DFT results

Cu4TlS3 (space group P4/mmm) | r²SCAN | intensity reflection coefficient at 450 nm 25 % | intensity reflection coefficient at 550 nm 31 % | intensity reflection coefficient at 633 nm 27 % | intensity reflection coefficient at 650 nm 25 %
CaPd3Sn2 (space group P6/mmm) | r²SCAN | intensity reflection coefficient at 450 nm 46 % | intensity reflection coefficient at 550 nm 44 % | intensity reflection coefficient at 633 nm 59 % | intensity reflection coefficient at 650 nm 59 %
Pt4Hf3Si4 (space group Immm) | r²SCAN | intensity reflection coefficient at 450 nm 45 % | intensity reflection coefficient at 550 nm 46 % | intensity reflection coefficient at 633 nm 49 % | intensity reflection coefficient at 650 nm 50 %
Rh4WLi3 (space group I4/mmm) | r²SCAN | intensity reflection coefficient at 450 nm 59 % | intensity reflection coefficient at 550 nm 62 % | intensity reflection coefficient at 633 nm 64 % | intensity reflection coefficient at 650 nm 64 %